First-principles data

Crystal; Space group; Case; Theory; Remark; Result
orthorhombic CuBa2O3; Immm; (100) surface plane, 9.4 Å slab; r²SCAN+rVV10; -; electronic density of states near the Fermi level (within about 0.2 eV) 0.241 states/eV per atom
tetragonal InV2; I4/mmm; (100) surface plane, 4.7 Å slab; DFT-LDA; -; electronic density of states near the Fermi level (within about 0.2 eV) 0.946 states/eV per atom
hexagonal Ni3GeSi; P-6m2; (11-20) surface plane, 7.6 Å slab; GGA-PBEsol; -; electronic density of states near the Fermi level (within about 0.2 eV) 0.527 states/eV per atom
hexagonal CuScGe; P-62m; -; HSE; -; electronic density of states near the Fermi level (within about 0.2 eV) 0.109 states/eV per atom
NiYMg2; -; (001) surface slab, ca. 12 Å thick, in the ordered crystal's own setting, outermost Mg sites occupied by Zn; HSE; -; electronic density of states near the Fermi level (within about 0.2 eV) 0.417 states/eV per atom
Ni5O8; C2/m; (100) surface, 9.0 Å film; GGA-PBEsol; not the ground state; "electronic density of states near the Fermi level (within about 0.2 eV) 0.335 states/eV per atom; degree of spin polarisation around E_F -56.12 %; maximum local spin moment 1.157 Bohr magnetons"
tetragonal NiPt3Fe4; P4/mmm; (110) surface plane, 3.8 Å slab; GGA-PBEsol; -; "electronic density of states near the Fermi level (within about 0.2 eV) 1.023 states/eV per atom; degree of spin polarisation around E_F -55.41 %; maximum local spin moment 3.092 Bohr magnetons"
tetragonal La3Si2C2; I4/mmm; -; vdW-DF3-opt1; -; electronic density of states near the Fermi level (within about 0.2 eV) 0.698 states/eV per atom
tetragonal Pt4Mo5; I4/mmm; -; optPBE-vdW; -; electronic density of states near the Fermi level (within about 0.2 eV) 0.818 states/eV per atom
tetragonal Mg2Si (dimagnesium silicide); P4/nmm; -; r²SCAN+rVV10; -; electronic density of states near the Fermi level (within about 0.2 eV) 0.256 states/eV per atom
orthorhombic In2Hf; Cmmm; (010) surface plane, 6.7 Å slab; GGA-PBEsol; doubtful; electronic density of states near the Fermi level (within about 0.2 eV) 0.503 states/eV per atom
tetragonal ZnPt2Sc; I-4m2; (100) surface plane, 5.7 Å slab; WC; -; electronic density of states near the Fermi level (within about 0.2 eV) 0.705 states/eV per atom
tetragonal Ru4TaTi3; P4/mmm; (110) surface plane, 8.7 Å slab; HSE; -; electronic density of states near the Fermi level (within about 0.2 eV) 0.482 states/eV per atom
Al2CoY; -; (001) surface slab, thickness: approx. 14 Å; BEEF-vdW; -; electronic density of states near the Fermi level (within about 0.2 eV) 0.649 states/eV per atom
Li; -; (0001) film, about 15 Å thick; DFT-LDA; -; electronic density of states near the Fermi level (within about 0.2 eV) 0.516 states/eV per atom
orthorhombic AlAu4Pd; Amm2; (010) surface plane, 8.0 Å slab; HSE; -; electronic density of states near the Fermi level (within about 0.2 eV) 0.360 states/eV per atom
SnTi2; -; (10-10) surface slab, approximately 8 Å thick, with Ga on the outermost Sn sites; WC; -; "electronic density of states near the Fermi level (within about 0.2 eV) 1.269 states/eV per atom; degree of spin polarisation around E_F -3.99 %; maximum local spin moment 0.346 Bohr magnetons"
tetragonal PtY5S4; I4/mmm; (100) surface plane, 3.9 Å slab; r²SCAN+SOC; -; electronic density of states near the Fermi level (within about 0.2 eV) 1.142 states/eV per atom
orthorhombic InPdSr; Pnma; (001) surface plane, 16.9 Å slab; HSE; -; electronic density of states near the Fermi level (within about 0.2 eV) 0.491 states/eV per atom
B2 thorium monoantimonide; -; (110) surface plane, 13.5 Å slab; r²SCAN; -; electronic density of states near the Fermi level (within about 0.2 eV) 0.945 states/eV per atom
tetragonal InAg2MgBa; I-4m2; (100) surface plane, 6.8 Å slab; DFT-LDA; doubtful; electronic density of states near the Fermi level (within about 0.2 eV) 0.484 states/eV per atom
tetragonal AuPd2Hf; P4/mmm; (110) surface plane, 12.1 Å slab; HSE12s; -; electronic density of states near the Fermi level (within about 0.2 eV) 0.345 states/eV per atom
CuTiZr; -; (110) surface slab, approximately 9 Å thick, with Ag on the outermost Cu sites; HSE; -; "electronic density of states near the Fermi level (within about 0.2 eV) 0.510 states/eV per atom; degree of spin polarisation around E_F 19.36 %; maximum local spin moment 1.218 Bohr magnetons"
TiPdCuIn; F-43m; -; DFT-LDA; -; "electronic density of states near the Fermi level (within about 0.2 eV) 0.515 states/eV per atom; average v_F 3.274 10⁵ m/s"